Relaxed structures from a DFT study of the reaction O-Ni(C5H5)* + NH3 → O-Ni(NH2)* + CpH (co-reactant's ligand exchange; following O-H* + NiCp2 → O-Ni(C5H5)* + CpH; the grafted Ni is bonded to one O of the surface) on α-cristobalite SiO2(101) with 4.9 single silanols per nm²

They can include metastable forms and reference structures, such as a clean host or a free molecule. Learned potentials proposed many of the starting structures, and made any amorphous part.

A slab (H17NNiO64Si32, net moment 2 μB), relaxed in r2SCAN+rVV10 with the first 40 atoms held:
115
Lattice="12.8567 0 0 -2.0524 12.6918 0 0 0 25" pbc="T T F"
H 7.08 2.814 6
H 3.353 5.987 6
H -0.375 9.16 6
H 8.755 12.333 6
H 1.73 0.184 6.474
H 10.859 3.357 6.474
H 7.132 6.53 6.474
H 3.405 9.703 6.474
O 5.86 1.102 7.332
O 2.133 4.275 7.332
O 11.262 7.448 7.332
O 7.535 10.621 7.332
Si 6.589 2.542 7.355
Si 2.862 5.715 7.355
Si -0.866 8.888 7.355
Si 8.264 12.061 7.355
Si 2.254 0.294 7.843
O 9.266 0.518 7.774
Si 11.383 3.467 7.843
O 5.539 3.691 7.774
Si 7.656 6.64 7.843
O 1.812 6.864 7.774
Si 3.929 9.813 7.843
O 10.942 10.037 7.774
O 0 2.816 7.898
O 9.129 5.989 7.898
O 5.402 9.162 7.898
O 1.675 12.335 7.898
Si 5.232 0.017 8.345
O 2.383 1.84 8.29
Si 1.505 3.19 8.345
O 11.512 5.013 8.29
Si 10.634 6.363 8.345
O 7.785 8.186 8.29
Si 6.907 9.536 8.345
O 4.058 11.358 8.29
O 7.806 2.577 8.414
O 4.078 5.75 8.414
O 0.351 8.923 8.414
O 9.48 12.096 8.414
Si 9.109 1.723 8.849
Si 1.64 8.061 8.846
Si 10.784 11.241 8.846
O 10.407 2.682 8.859
Si 5.377 4.892 8.856
O 6.677 5.851 8.863
O 2.955 9.006 8.868
O -0.774 12.197 8.863
O 5.276 0.617 9.849
O 1.54 3.85 9.813
O 10.614 7.039 9.817
O 6.955 10.071 9.867
O 8.957 1.152 10.344
O 1.329 7.475 10.313
O 10.614 10.67 10.35
O 5.199 4.313 10.353
O 0.068 2.188 11.198
Si 0.869 3.594 11.25
Si 4.643 0.366 11.316
O 9.153 5.417 11.251
Si 9.978 6.803 11.275
Si 6.225 9.985 11.295
O 1.78 11.653 11.274
O 5.438 8.6 11.512
O 5.325 11.295 11.469
O 3.632 1.589 11.64
O -0.157 4.791 11.591
O 8.974 8.022 11.686
O 3.368 6.957 11.826
Si 1.908 7.631 11.814
Si 9.42 1.415 11.873
Si 5.667 4.541 11.889
Si -1.731 10.925 11.865
O 7.141 3.934 12.142
O -0.293 10.264 12.14
O 10.884 0.782 12.152
O 9.562 2.995 12.194
O 2.075 9.188 12.206
O -1.616 12.49 12.219
O 5.773 6.112 12.252
Si 12.435 1.16 12.356
O 2.031 3.578 12.371
Si 8.681 4.335 12.372
O 11.161 6.8 12.374
Si 4.804 7.401 12.422
Si 1.275 10.578 12.381
O 5.757 0.34 12.492
O 7.405 10.053 12.468
Si 3.362 2.738 12.748
Si -0.392 5.909 12.74
O 8.341 0.702 12.818
O 4.618 3.753 12.837
O 0.898 6.877 12.833
Si 8.791 9.202 12.76
O 10.032 10.207 12.827
Si 5.116 12.26 12.791
O -0.169 1.846 13.814
O 8.902 4.995 13.845
O 4.552 7.791 13.95
O 1.508 11.18 13.875
H 0.742 1.809 14.138
O -0.775 5.186 14.148
O 5.153 11.373 14.101
O 2.987 2.058 14.182
H 9.813 4.994 14.17
H 2.401 11.084 14.226
H -0.41 4.308 14.308
O 8.465 8.682 14.279
H 3.47 1.267 14.438
H 8.406 7.736 14.452
Ni 6.537 10.11 14.456
H 5.152 8.219 14.604
N 5.978 9.219 15.917
H 5.112 9.452 16.386
H 6.529 8.599 16.495

A slab (H17NNiO64Si32), relaxed in r2SCAN+rVV10 with the first 40 atoms held:
115
Lattice="12.8567 0 0 -2.0524 12.6918 0 0 0 25" pbc="T T F"
H 7.08 2.814 6
H 3.353 5.987 6
H -0.375 9.16 6
H 8.755 12.333 6
H 1.73 0.184 6.474
H 10.859 3.357 6.474
H 7.132 6.53 6.474
H 3.405 9.703 6.474
O 5.86 1.102 7.332
O 2.133 4.275 7.332
O 11.262 7.448 7.332
O 7.535 10.621 7.332
Si 6.589 2.542 7.355
Si 2.862 5.715 7.355
Si -0.866 8.888 7.355
Si 8.264 12.061 7.355
Si 2.254 0.294 7.843
O 9.266 0.518 7.774
Si 11.383 3.467 7.843
O 5.539 3.691 7.774
Si 7.656 6.64 7.843
O 1.812 6.864 7.774
Si 3.929 9.813 7.843
O 10.942 10.037 7.774
O 0 2.816 7.898
O 9.129 5.989 7.898
O 5.402 9.162 7.898
O 1.675 12.335 7.898
Si 5.232 0.017 8.345
O 2.383 1.84 8.29
Si 1.505 3.19 8.345
O 11.512 5.013 8.29
Si 10.634 6.363 8.345
O 7.785 8.186 8.29
Si 6.907 9.536 8.345
O 4.058 11.358 8.29
O 7.806 2.577 8.414
O 4.078 5.75 8.414
O 0.351 8.923 8.414
O 9.48 12.096 8.414
Si 1.644 8.064 8.849
Si 10.782 11.241 8.846
Si 9.106 1.72 8.854
O 10.406 2.678 8.861
Si 5.377 4.894 8.857
O 6.68 5.849 8.864
O 2.955 9.011 8.867
O -0.774 12.195 8.863
O 1.533 3.837 9.819
O 10.593 7.022 9.828
O 7.008 10.129 9.832
O 5.266 0.602 9.857
O 8.927 1.148 10.348
O 1.375 7.49 10.332
O 10.598 10.666 10.345
O 5.184 4.352 10.367
O 0.053 2.166 11.2
O 5.413 8.558 11.242
Si 6.21 9.962 11.209
Si 4.625 0.345 11.32
Si 0.856 3.572 11.253
O 9.184 5.349 11.268
Si 9.969 6.76 11.291
O 1.721 11.654 11.269
O 5.273 11.242 11.397
O -0.162 4.777 11.594
O 3.65 1.593 11.657
O 8.938 7.948 11.728
Si 9.377 1.354 11.892
Si 5.644 4.568 11.908
Si 1.896 7.657 11.853
Si 11.078 10.905 11.872
O 3.368 7.016 11.968
O 10.859 0.753 12.137
O 7.11 3.951 12.153
O -0.339 10.242 12.15
O -1.652 12.466 12.242
O 9.486 2.924 12.265
O 5.754 6.137 12.302
Si 4.866 7.484 12.342
O 2.043 9.214 12.264
Si 12.404 1.142 12.358
O 2.015 3.558 12.376
Si 8.661 4.301 12.402
O 11.16 6.782 12.38
O 7.344 9.974 12.409
Si 1.216 10.598 12.395
O 5.733 0.259 12.501
Si -0.398 5.889 12.748
O 8.322 0.57 12.818
Si 3.355 2.737 12.763
O 4.589 3.78 12.848
O 0.882 6.874 12.84
Si 8.735 9.163 12.761
O 9.974 10.172 12.808
Si 5.082 12.145 12.762
O -0.216 1.847 13.809
O 4.999 8.134 13.822
O 8.864 4.976 13.866
O 1.425 11.234 13.878
H 4.68 9.043 13.957
O 5.079 11.152 14.005
H 0.682 1.786 14.164
O 2.992 2.057 14.197
H 9.767 5.005 14.207
O -0.766 5.162 14.155
H 2.315 11.168 14.241
H -0.437 4.266 14.294
O 8.39 8.725 14.307
H 3.449 1.246 14.437
Ni 6.734 10.262 14.427
H 8.094 7.823 14.48
N 6.804 10.591 16.178
H 6.07 11.179 16.556
H 6.927 9.804 16.809

A slab (H17NNiO64Si32, net moment 2 μB), relaxed in r2SCAN+rVV10 with the first 40 atoms held:
115
Lattice="12.8567 0 0 -2.0524 12.6918 0 0 0 25" pbc="T T F"
H 7.08 2.814 6
H 3.353 5.987 6
H -0.375 9.16 6
H 8.755 12.333 6
H 1.73 0.184 6.474
H 10.859 3.357 6.474
H 7.132 6.53 6.474
H 3.405 9.703 6.474
O 5.86 1.102 7.332
O 2.133 4.275 7.332
O 11.262 7.448 7.332
O 7.535 10.621 7.332
Si 6.589 2.542 7.355
Si 2.862 5.715 7.355
Si -0.866 8.888 7.355
Si 8.264 12.061 7.355
Si 2.254 0.294 7.843
O 9.266 0.518 7.774
Si 11.383 3.467 7.843
O 5.539 3.691 7.774
Si 7.656 6.64 7.843
O 1.812 6.864 7.774
Si 3.929 9.813 7.843
O 10.942 10.037 7.774
O 0 2.816 7.898
O 9.129 5.989 7.898
O 5.402 9.162 7.898
O 1.675 12.335 7.898
Si 5.232 0.017 8.345
O 2.383 1.84 8.29
Si 1.505 3.19 8.345
O 11.512 5.013 8.29
Si 10.634 6.363 8.345
O 7.785 8.186 8.29
Si 6.907 9.536 8.345
O 4.058 11.358 8.29
O 7.806 2.577 8.414
O 4.078 5.75 8.414
O 0.351 8.923 8.414
O 9.48 12.096 8.414
Si 1.645 8.065 8.847
Si 9.104 1.717 8.861
O 10.407 2.674 8.862
Si 5.378 4.897 8.859
O 6.683 5.848 8.863
O 2.955 9.012 8.867
Si 10.781 11.24 8.851
O -0.775 12.196 8.862
O 5.248 0.612 9.849
O 1.522 3.826 9.825
O 10.622 7.006 9.827
O 7.012 10.15 9.825
O 1.384 7.488 10.332
O 8.904 1.157 10.359
O 5.181 4.399 10.386
O 10.602 10.663 10.351
O 5.407 8.531 11.145
O 0.034 2.16 11.22
O 9.198 5.312 11.247
Si 6.205 9.946 11.192
Si 4.591 0.37 11.306
Si 0.834 3.568 11.257
Si 9.962 6.738 11.27
O 1.668 11.687 11.268
O 5.243 11.201 11.406
O 3.634 1.634 11.636
O -0.181 4.781 11.589
O 8.919 7.928 11.636
Si 9.327 1.33 11.917
Si 5.621 4.613 11.934
Si 1.866 7.683 11.86
Si 11.034 10.886 11.895
O 3.346 7.063 12.029
O 10.821 0.761 12.152
O 7.086 4.006 12.191
O -0.369 10.26 12.205
O 9.413 2.896 12.322
Si 4.857 7.536 12.305
O 2.012 9.243 12.255
O -1.713 12.449 12.274
Si 12.366 1.14 12.375
O 1.987 3.57 12.389
Si 8.649 4.31 12.411
O 5.728 6.183 12.358
O 11.128 6.775 12.387
O 7.303 9.891 12.413
Si 1.188 10.632 12.408
O 5.71 0.286 12.468
Si -0.42 5.892 12.744
Si 8.698 9.085 12.739
O 8.292 0.503 12.83
Si 3.337 2.758 12.761
O 0.85 6.892 12.835
O 9.925 10.119 12.797
Si 5.015 12.11 12.766
O 4.558 3.818 12.855
O 4.997 8.371 13.725
O -0.25 1.851 13.824
H 4.373 9.12 13.803
O 8.888 5.037 13.851
O 1.458 11.261 13.883
O 4.877 11.124 13.999
H 0.647 1.784 14.178
O 2.992 2.058 14.189
H 9.794 5.022 14.189
O -0.775 5.159 14.152
O 8.37 8.465 14.213
H 2.379 11.239 14.181
H -0.443 4.263 14.286
H 8.395 7.507 14.328
H 3.453 1.244 14.416
Ni 6.407 9.931 14.482
N 7.02 10.585 16.028
H 6.637 11.406 16.474
H 7.807 10.235 16.556

A slab (H17NNiO64Si32, net moment 2 μB), relaxed in r2SCAN+rVV10 with the first 40 atoms held:
115
Lattice="12.8567 0 0 -2.0524 12.6918 0 0 0 25" pbc="T T F"
H 7.08 2.814 6
H 3.353 5.987 6
H -0.375 9.16 6
H 8.755 12.333 6
H 1.73 0.184 6.474
H 10.859 3.357 6.474
H 7.132 6.53 6.474
H 3.405 9.703 6.474
O 5.86 1.102 7.332
O 2.133 4.275 7.332
O 11.262 7.448 7.332
O 7.535 10.621 7.332
Si 6.589 2.542 7.355
Si 2.862 5.715 7.355
Si -0.866 8.888 7.355
Si 8.264 12.061 7.355
Si 2.254 0.294 7.843
O 9.266 0.518 7.774
Si 11.383 3.467 7.843
O 5.539 3.691 7.774
Si 7.656 6.64 7.843
O 1.812 6.864 7.774
Si 3.929 9.813 7.843
O 10.942 10.037 7.774
O 0 2.816 7.898
O 9.129 5.989 7.898
O 5.402 9.162 7.898
O 1.675 12.335 7.898
Si 5.232 0.017 8.345
O 2.383 1.84 8.29
Si 1.505 3.19 8.345
O 11.512 5.013 8.29
Si 10.634 6.363 8.345
O 7.785 8.186 8.29
Si 6.907 9.536 8.345
O 4.058 11.358 8.29
O 7.806 2.577 8.414
O 4.078 5.75 8.414
O 0.351 8.923 8.414
O 9.48 12.096 8.414
Si 1.646 8.065 8.849
Si 9.104 1.718 8.861
O 10.407 2.673 8.863
Si 5.378 4.894 8.853
O 6.679 5.85 8.865
O 2.955 9.013 8.866
Si 10.783 11.239 8.855
O -0.775 12.197 8.862
O 5.246 0.674 9.813
O 1.526 3.833 9.823
O 10.664 7.005 9.82
O 6.935 10.138 9.842
O 1.412 7.49 10.34
O 8.908 1.165 10.367
O 5.181 4.353 10.366
O 10.617 10.673 10.359
O 0.033 2.186 11.226
O 9.166 5.36 11.221
Si 9.967 6.771 11.248
O 1.753 11.693 11.233
Si 4.58 0.427 11.255
Si 0.835 3.593 11.255
O 5.399 8.586 11.322
Si 6.261 9.97 11.295
O 3.547 1.632 11.577
O -0.176 4.81 11.576
O 8.96 7.992 11.557
O 5.291 11.222 11.565
Si 9.351 1.376 11.916
Si 5.626 4.552 11.909
Si 1.879 7.698 11.873
Si 11.065 10.902 11.901
O 3.348 7.055 12.08
O 10.83 0.78 12.166
O 7.103 3.971 12.171
O -0.316 10.318 12.191
O 9.47 2.95 12.28
O 5.718 6.12 12.327
O 2.033 9.258 12.25
O -1.701 12.472 12.268
O 5.738 0.473 12.372
Si 12.378 1.157 12.379
O 1.985 3.602 12.394
Si 8.657 4.337 12.378
O 11.113 6.776 12.39
Si 4.868 7.487 12.366
O 7.41 9.919 12.434
Si 1.245 10.665 12.388
Si 3.311 2.738 12.736
Si -0.423 5.911 12.739
O 4.57 3.752 12.837
O 0.839 6.921 12.838
Si 8.76 9.077 12.752
O 10 10.114 12.825
Si 4.988 12.274 12.78
O 8.304 0.606 12.873
O -0.235 1.865 13.83
O 8.895 5.061 13.824
O 1.546 11.34 13.84
O 5.048 8.187 13.859
O 2.97 2.004 14.149
O -0.765 5.162 14.143
H 8.734 7.329 14.131
H 2.486 11.362 14.09
O 4.613 11.484 14.113
H 0.669 1.805 14.171
H 9.797 5.007 14.171
O 8.59 8.284 14.158
H 3.357 1.136 14.307
H -0.437 4.262 14.258
H 5.185 7.603 14.615
Ni 5.305 10.035 14.952
H 7.09 8.578 15.81
N 6.345 9.189 16.124
H 6.574 9.546 17.041

A slab (H17NNiO64Si32, net moment 2 μB), relaxed in r2SCAN+rVV10 with the first 40 atoms held:
115
Lattice="12.8567 0 0 -2.0524 12.6918 0 0 0 25" pbc="T T F"
H 7.08 2.814 6
H 3.353 5.987 6
H -0.375 9.16 6
H 8.755 12.333 6
H 1.73 0.184 6.474
H 10.859 3.357 6.474
H 7.132 6.53 6.474
H 3.405 9.703 6.474
O 5.86 1.102 7.332
O 2.133 4.275 7.332
O 11.262 7.448 7.332
O 7.535 10.621 7.332
Si 6.589 2.542 7.355
Si 2.862 5.715 7.355
Si -0.866 8.888 7.355
Si 8.264 12.061 7.355
Si 2.254 0.294 7.843
O 9.266 0.518 7.774
Si 11.383 3.467 7.843
O 5.539 3.691 7.774
Si 7.656 6.64 7.843
O 1.812 6.864 7.774
Si 3.929 9.813 7.843
O 10.942 10.037 7.774
O 0 2.816 7.898
O 9.129 5.989 7.898
O 5.402 9.162 7.898
O 1.675 12.335 7.898
Si 5.232 0.017 8.345
O 2.383 1.84 8.29
Si 1.505 3.19 8.345
O 11.512 5.013 8.29
Si 10.634 6.363 8.345
O 7.785 8.186 8.29
Si 6.907 9.536 8.345
O 4.058 11.358 8.29
O 7.806 2.577 8.414
O 4.078 5.75 8.414
O 0.351 8.923 8.414
O 9.48 12.096 8.414
Si 1.644 8.063 8.849
Si 9.107 1.722 8.853
O 10.408 2.677 8.862
Si 5.377 4.892 8.854
O 6.679 5.849 8.864
O 2.954 9.012 8.866
Si 10.784 11.239 8.852
O -0.775 12.197 8.863
O 5.249 0.657 9.822
O 1.53 3.841 9.819
O 10.674 7.016 9.814
O 6.924 10.104 9.868
O 1.376 7.485 10.33
O 8.929 1.164 10.356
O 5.188 4.323 10.355
O 10.613 10.673 10.354
O 0.06 2.18 11.219
O 9.151 5.385 11.198
Si 9.97 6.782 11.236
O 1.759 11.667 11.242
Si 4.582 0.402 11.265
Si 0.849 3.595 11.253
Si 6.25 9.927 11.327
O 5.407 8.546 11.369
O 8.971 8.014 11.536
O 3.548 1.603 11.592
O -0.176 4.797 11.583
O 5.314 11.205 11.622
Si 9.392 1.409 11.89
Si 5.645 4.528 11.895
Si 1.884 7.666 11.854
Si 11.076 10.902 11.891
O 3.342 6.998 11.988
O 7.125 3.938 12.146
O 10.856 0.787 12.16
O 9.525 2.984 12.238
O 2.042 9.226 12.242
O -0.317 10.29 12.174
O 5.744 6.092 12.291
O -1.673 12.469 12.26
O 5.737 0.44 12.389
Si 12.408 1.156 12.374
O 2.006 3.603 12.385
Si 8.668 4.345 12.351
O 11.111 6.773 12.381
Si 4.84 7.427 12.403
Si 1.247 10.625 12.382
O 7.386 9.878 12.509
Si 3.323 2.73 12.735
Si -0.426 5.907 12.737
Si 8.785 9.072 12.748
O 8.325 0.669 12.845
O 4.599 3.72 12.829
O 0.842 6.905 12.834
O 9.99 10.143 12.819
Si 5.032 12.316 12.787
O -0.203 1.856 13.828
O 8.904 5.068 13.8
O 1.518 11.291 13.845
O 4.794 8.001 13.914
H 9.809 5.014 14.142
O -0.788 5.166 14.142
H 8.745 7.295 14.106
H 2.438 11.272 14.147
H 0.706 1.815 14.156
O 2.963 2.013 14.154
O 8.695 8.259 14.153
O 4.775 11.607 14.197
H 3.366 1.156 14.333
H -0.438 4.278 14.278
H 5.53 7.968 14.542
Ni 5.799 10.384 14.996
H 7.527 8.803 15.758
N 6.63 9.202 16.013
H 6.395 8.984 16.971
